Computed values

GGA-PBEsol run on SrCd4O5 [C2/m] finished: atomic volume = 14 Å^3/atom
GGA-PBEsol run on intermetallic FeRhPdMn [I-4m2] finished: density = 10.08 g/cm3, mean nearest-neighbor separation = 2.617 angstrom, cell length a = 3.865 angstrom, c-axis lattice parameter = 7.062 angstrom, average distance from the Rh site to its 12 nearest neighbors = 2.656 angstrom
GGA-PBEsol run on Ga4In3SbAs6 [Cm], +1% isotropic strain within the (001) plane finished: E(ε) − E(0) = 1.815 meV/atom, mean in-plane stress (negative in compression) = 1.223 GPa
HSE run on cobalt metastannate [R-3], ε_[0001] = -1%, uniaxial finished: cell length a = 5.305 angstrom, c-axis lattice parameter = 13.95 angstrom, density = 6.612 g/cm3, mean nearest-neighbor separation = 2.035 angstrom, minimum first-shell distance around Co = 2.057 angstrom, first-shell Co bond distance (max.) = 2.236 angstrom